DFT results

At the DFT (r2SCAN) level, a pair made of a hydrogen interstitial defect and a zirconium atom occupying a silicon lattice site in α-quartz SiO2 (P3221) (charge state +1) shows a Bader charge of one O atom 1.0 Å from the defect center of -1.47 e, a Bader charge of one O atom 2.1 Å from the defect center of -1.41 e, a Bader charge of one Si atom 2.6 Å from the defect center of 3.22 e, a Bader charge of one O atom 2.7 Å from the defect center of -1.42 e, a Bader charge of one O atom 3.0 Å from the defect center (lower value of the 2 types at that distance) of -1.61 e and a q_Bader(O) for one atom 3.0 Å from the defect center (higher of 2 distinct values at this distance) of -1.41 e.